Simulation summary

According to HSE06, a neutral Rh vacancy in ZrRhZnIn [F-43m] (32-atom cell) has a density of states within about 0.4 eV of the Fermi level of 0.295 states/eV per atom.